With HSE06 on r2SCAN+rVV10 geometries, we obtain for ZrO2 with the monoclinic P21/c structure and dual cation substitution by Ga (9.38%) and V (9.38%) (fully relaxed, single Zr26Ga3V3O64 SQS) (remark: not checked against measurements) a computed band-gap energy (counting any defect levels) of 3.56 eV.

Calculations on GaN in the flat-layer P6_3/mmc-type hexagonal structure (planarity imposed), with Mg on 4.17% and Ta on 2.08% of cation sites (fully relaxed, single Ga45Mg2TaN48 SQS) with HSE06 on r2SCAN+rVV10 geometries (remark: this method missed its lab check) yield a computed band-gap energy (counting any defect levels) of 2.68 eV.

With HSE06 on r2SCAN+rVV10 geometries, we obtain for non-polar orthorhombic (Pbcn) HfO2 with Sr on 6.25% of the cation sites and Ta on 12.5% of the cation sites (stress-free, one quasi-random Hf26Ta4Sr2O64 cell) (remark: not checked against measurements) a computed band-gap energy (counting any defect levels) of 5.30 eV.

Calculations on antipolar orthorhombic (Pbca) HfO2 with Nd on 6.25% of the cation sites and compensating vacancies on 1.56% of the O sites (clamped to the polar phase's (001) plane at 0% biaxial strain, in its own lowest orientation, one quasi-random Hf30Nd2O63 cell) with HSE06 on r2SCAN+rVV10 geometries (remark: not checked against measurements; 4f levels left out) yield a computed band-gap energy (counting any defect levels) of 5.72 eV.

With HSE06 on r2SCAN+rVV10 geometries, we obtain for Gd-doped wurtzite GaN with Gd on 33.3% of cation sites (film orientation (0001), -2% biaxial strain, single quasi-random Ga32Gd16N48 supercell, lowest unconstrained path located for switching 48 formula units) (remark: 4f levels left out) a computed band-gap energy (at the transition state) of 2.96 eV.

With DFT-PBEsol, we obtain for Y-doped orthorhombic Pbcn HfO2 with 6.25% of cation sites doped and charge-compensating O vacancies on 1.56% of O sites (+3% biaxial strain relative to the polar phase's (111) plane, lowest-energy orientation for this phase, one Hf30Y2O63 SQS cell) (remark: not checked against measurements) a computed band-gap energy (counting any defect levels) of 3.66 eV.

With HSE06 on r2SCAN+rVV10 geometries, we obtain for Zr-doped wurtzite Zn0.67Mg0.33O with Zr on 2.08% of cation sites and charge-compensating vacancies on 2.08% of cation sites (zero pressure, single Zn30Mg16ZrO48 SQS realization, uniform (no nucleation or domain walls) switching through the layered hexagonal structure) a computed band-gap energy (at the transition state) of 3.49 eV.

Calculations on polar orthorhombic (Pca21) HfO2 with La on 6.25% of the cation sites and H on 3.12% of the anion sites (fully relaxed, single Hf30La2O62H2 SQS) with DFT-PBEsol (remark: not checked against measurements) yield a computed band-gap energy (counting any defect levels) of 4.12 eV.

With DFT-HSE06, we obtain for the tetragonal P42/nmc phase of HfO2 with Sr on 3.12% of the cation sublattice, 1.56% of O sites vacant for charge compensation and a further 1.56% vacant without compensation (fully relaxed, single Hf31SrO62 SQS) (remark: not checked against measurements; the tetragonal cell is distorted, and is tetragonal only on average) a computed band-gap energy (counting any defect levels) of 2.64 eV.

With HSE06 on r2SCAN+rVV10 geometries, we obtain for polar orthorhombic (Pca21) HfO2 with Tb on 6.25% of the cation sites and compensating vacancies on 1.56% of the O sites (zero stress, one Hf30Tb2O63 SQS supercell, coherent switching path through the t-phase) (remark: the tetragonal structure is distorted; 4f levels left out) a computed band-gap energy (at the transition state) of 5.44 eV.

Calculations on AlN in the sodium chloride structure with Zn occupying 4.17% of the cation positions and O occupying 4.17% of the anion positions (fully relaxed, single Al46Zn2N46O2 SQS) with HSE06 on r2SCAN+rVV10 geometries (remark: this method missed its lab check) yield a computed band-gap energy (counting any defect levels) of 5.92 eV.

Calculations on polar orthorhombic (Pca21) ZrO2 ((011) film at +2% biaxial strain, uniform polarization reversal with the polar and spacer layers swapping roles) with HSE06 on r2SCAN+rVV10 geometries yield a computed band-gap energy (at the transition state) of 5.83 eV.

Calculations on AlN in the flat-layer P6_3/mmc-type hexagonal structure (planarity imposed), with B on 4.17% and La on 4.17% of cation sites (fully relaxed, single Al44B2La2N48 SQS) with HSE06 on r2SCAN+rVV10 geometries (remark: this method missed its lab check) yield a computed band-gap energy (counting any defect levels) of 3.70 eV.

With HSE06 on r2SCAN+rVV10 geometries, we obtain for rock salt GaN with Mg on 25% of the cation sites and Sn on 25% of the cation sites (stress-free, one quasi-random Ga24Mg12Sn12N48 cell) (remark: this method missed its lab check) a computed band-gap energy (counting any defect levels) of 2.41 eV.

With HSE06 on r2SCAN+rVV10 geometries, we obtain for a 6-layer stack of BN in Ab Ca Ab Bc Ab Bc stacking (anion positions in capital letters, lowest atomic plane first) (remark: not checked against measurements) a computed band-gap energy of 5.54 eV.

With DFT-r2SCAN, we obtain for Sr,Nb-codoped polar orthorhombic Hf0.5Zr0.5O2 (Pca2₁) with 6.25% Sr and 12.5% Nb on the cation sites (fully relaxed, single Hf13Zr13Nb4Sr2O64 SQS) (remark: not checked against measurements) a computed band-gap energy (counting any defect levels) of 3.49 eV.